Computed values

With r2SCAN, we obtain for ordered Mg<sub>0.125</sub>Zn<sub>0.875</sub>Se in #216 an elastic constant (C11) of 85.8 GPa, an elastic constant (C12) of 51.7 GPa and an elastic constant (C44) of 38.2 GPa.

Calculations on NbFeAs in Pnma with r2SCAN (remark: without LO-TO splitting) yield a top optical phonon of 292 cm-1.

With r²SCAN+rVV10, we obtain for Ba<sub>4</sub>HfS<sub>6</sub> in #167 a mean on site force constant (Ba) of 76 N/m, a mean on site force constant (Hf) of 173 N/m and a mean on site force constant (S) of 91 N/m.

Calculations on Ba2Ca2Bi2Se in I4/mmm with r²SCAN and r²SCAN+rVV10 yield an electronic permittivity of 9.77, an ionic permittivity of 22.7, a refractive index of 3.13, a birefringence of 0.205, a reflectance below the gap of 0.265 and an electronic polarisability of 47.0 Å³ per formula unit.